Calculated properties

Compound & Symmetry & Theory & Result \\
\hline
ordered Ge0.0625Si0.9375 & Amm2 & GFN1-xTB (tight binding) & atomic volume 22.1 Å³/atom \\
NiRuSi3 & I4mm & PET-OMat-S (machine-learned potential) & lowest zone-centre optic mode frequency (negative when imaginary) 110.5 cm^-1 \\